Compound; Symmetry; Case; Method; Remark; Result
Mg4IrCu2; -; film with its surfaces parallel to the (0001) planes, thickness ≈ 14 Å, indices referred to the ordered cell; PBEsol; -; N(E) within ~0.2 eV of EF 0.560 states/eV per atom
Hf2C; R-3m, #166; (11-20)-oriented surface, 4.9 Å thick film; WC; doubtful: the average over energy may be far from the value at the Fermi level itself, and can even change the other way; N(E) within ~0.2 eV of EF 0.843 states/eV per atom
Ag3Cu2Al2; R3m, #160; (11-20)-oriented surface, 7.0 Å thick film; PBEsol; -; N(E) within ~0.2 eV of EF 0.270 states/eV per atom
BaRh2Sb; R-3m; -; r2SCAN+rVV10+SOC; -; "N(E) within ~0.2 eV of EF 0.402 states/eV per atom; Fermi velocity averaged over the Fermi surface 4.294 10⁵ m/s"
Nb3Ag2; I4/mmm, #139; -; vdW-DF3-opt1; -; N(E) within ~0.2 eV of EF 0.679 states/eV per atom
Au8CuGe2; C2/m, #12; (010)-oriented surface, 10.6 Å thick film; PBEsol; -; N(E) within ~0.2 eV of EF 0.359 states/eV per atom
ordered Hf0.5Zr0.5Sb0.5As0.5; P-6m2, #187; (11-20)-oriented surface, 3.9 Å thick film; PBEsol; -; N(E) within ~0.2 eV of EF 0.598 states/eV per atom
Ba2PtGa; R3m, #160; (11-20)-oriented surface, 6.7 Å thick film; HISS; -; N(E) within ~0.2 eV of EF 0.832 states/eV per atom